Calculated properties

At the Stillinger-Weber (force field) level, ordered HgSe₀.₅Te₀.₅ [I2₁2₁2₁, #24] shows an energy measured from that of the P-4m2 ordering with an unlike-pair fraction of 33% of -2.306 meV per atom.